{"formula": "a free-standing (001) film of 6 cation layers cut from polar orthorhombic (Pca21) Hf0.5Zr0.5O2", "case": "polar axis c, Hf and Zr in alternate planes, at -1.5% biaxial strain, with 1 × (OH⁻ added on the positive face and H⁺ added on the negative face) per 26 Å² cell", "xc": "r2SCAN on r2SCAN+rVV10 geometries", "remark": "not checked against measurements; sensitive to the arrangement of H", "vacuum level difference between the polar faces (positive minus negative) [eV]": -0.46}
{"formula": "a free-standing (0001) film of 2 cation layers cut from wurtzite (P63mc) AlN", "case": "2×2 cell, with 3 × (OH⁻ added on the positive face and H⁺ added on the negative face) per 33 Å² cell, faces named by its polarization as cut", "xc": "HSE06 on r2SCAN+rVV10 geometries", "remark": "not checked against measurements; the film left that phase as it relaxed, and what it became depends on the search; the phase may yet survive in DFT; sensitive to the arrangement of H", "vacuum level difference between the polar faces (positive minus negative) [eV]": 0.60}
{"formula": "a free-standing (001) film of 6 cation layers cut from polar orthorhombic (Pca21) ZrO2", "case": "polar axis c, 1×2 cell, with 2 × (OH⁻ added on the positive face and H⁺ added on the negative face) per 53 Å² cell", "xc": "r2SCAN+rVV10", "remark": "not checked against measurements; sensitive to the arrangement of H", "vacuum level difference between the polar faces (positive minus negative) [eV]": 0.90}
{"formula": "free-standing (101) slab of polar orthorhombic (Pca21) HfO₂ with 8 cation layers", "case": "polar axis ∥ c, 1×2 cell (73 Å²), OH⁻ adsorption on the (+) face and H⁺ adsorption on the (−) face, 3 each per cell", "xc": "PBEsol on r2SCAN+rVV10 geometries", "remark": "not checked against measurements; sensitive to the arrangement of H", "vacuum level difference between the polar faces (positive minus negative) [eV]": 0.77}
{"formula": "a free-standing (0001) film of 6 cation layers cut from wurtzite (P63mc) ZnO", "case": "2×2 cell, with 2 × (F⁻ added on the positive face and H⁺ added on the negative face) per 36 Å² cell", "xc": "LDA on r2SCAN+rVV10 geometries", "remark": "not checked against measurements; sensitive to the arrangement of H", "vacuum level difference between the polar faces (positive minus negative) [eV]": 2.19}